crystal, symmetry, theory, E_f [eV per atom]
Mg2TiO2(BO3), Pbam, DFT (r2SCAN), -2.97
CoAl2, Fd-3m, DFT (r2SCAN), -0.39